r2SCAN gives Ti5B2Sb (space group I4/mcm) a states at the Fermi level per eV per atom of its element (Ti 3d) of 1.24, a states at the Fermi level per eV per atom of its element (B 2p) of 0.10, a states at the Fermi level per eV per atom of its element (Sb 5s) of 0.010 and a states at the Fermi level per eV per atom of its element (Sb 5p) of 0.059.
r2SCAN gives the Th-Fe-Al compound ThFe4Al8 (space group I4/mmm) an absorption of a small sphere in water (400 to 700 nm) of 12 μm²/μm³ and an absorption of a small sphere in water (700 to 1350 nm) of 3.8 μm²/μm³.
r2SCAN+rVV10 gives Cs3Pa3ZrTe8 (space group R-3m) a nearest neighbours (Zr–Te) of 3.00 Å, a nearest neighbours (Pa–Te) of 3.11 Å and a nearest neighbours (Cs–Te) of 3.73 Å.
r2SCAN predicts that the Zr-Ti-Au compound ZrTi2Au6 (space group C2/m) has a nearest neighbours (Au–Au) of 2.82 Å, a nearest neighbours (Ti–Au) of 2.84 Å and a nearest neighbours (Zr–Au) of 2.84 Å.
r2SCAN predicts that the Ba-Mg-Ga compound BaMgGa (space group P4/nmm) (remark: metallic, and in good metals electrons carry most of the heat) has an electronic thermal conductivity by Wiedemann Franz at 300 K of 14 W/(m K), a bulk over shear modulus of 1.58, a longitudinal sound speed of 3.43 km/s, a transverse sound speed of 2.01 km/s, a mean sound speed of 2.23 km/s, a Debye temperature of 212 K and a minimum lattice thermal conductivity of 0.42 W/(m K).
r2SCAN gives the Ca-Mg-Rh compound CaMg2Rh2 (space group P4/mbm) a mean Bader charge (Ca) of 1.27 e, a mean Bader charge (Mg) of 1.51 e and a mean Bader charge (Rh) of -2.14 e.
r2SCAN gives the La-Ni-Ir compound La3NiIr (space group C2/m) a resistivity times mean free path along worst axis of 29.6 ×10⁻¹⁶ Ω m².
r2SCAN+rVV10 gives La4SiAs2 (space group I-42d) a unscreened plasma energy of free electrons of 2.05 eV, a lowest plasmon of 12.98 eV, a sunlight absorbed by an opaque piece of 56 %, a daylight through a 10 nm film of 45 %, a width of hyperbolic range of 0.00 eV and a mean interband ε2 from 800 to 2500 nm of 15.
r2SCAN+rVV10 gives La3SbAsO (space group P2_1/m) a states at the Fermi level of 0.40 per eV per atom.
r2SCAN+rVV10 shifted to the HSE06 gap gives C16H18NPS2 (space group P-1) a refractive index at long wavelengths of 1.82, an electronic permittivity of 3.32, a refractive index at 589 nm of 1.88, a birefringence at long wavelengths of 0.186, a birefringence at 589 nm of 0.218 and a Abbe number of 21.
r2SCAN predicts that magnesium neptunium zirconium nitride (Mg3NpZr2N6) (space group C2/m) has an energy above hull of 48 meV/atom, a cohesive energy of 5.61 eV/atom, a density of 6.62 g/cm³ and a formation energy with spin-orbit coupling of -1.479 eV/atom.
r2SCAN predicts that potassium protactinium plutonium oxide (K4PaPu3O12) (space group I4/mmm) has an energy above hull of 40 meV/atom, a cohesive energy of 5.59 eV/atom, a density of 6.89 g/cm³ and a formation energy with spin-orbit coupling of -2.959 eV/atom.
r2SCAN+U+rVV10 predicts that cesium tungsten chloride (Cs3W2Cl9) (space group P6_3/mmc) has a mean Bader charge (Cs) of 0.88 e, a mean Bader charge (W) of 1.75 e and a mean Bader charge (Cl) of -0.68 e.
r2SCAN predicts that yttrium chromium zinc carbide (Y2Cr4Zn3C3) (space group C2/c) has a resistivity times mean free path along worst axis of 88.5 ×10⁻¹⁶ Ω m².
r2SCAN predicts that LaAu2 (space group I41/amd) has an interband ε2 (3 eV) of 5.3 and an interband ε2 (5 eV) of 8.7.
r2SCAN predicts that the Ti-W-Co compound Ti3WCo2 (space group P4/mmm) has a net moment of 0.2 μB per atom.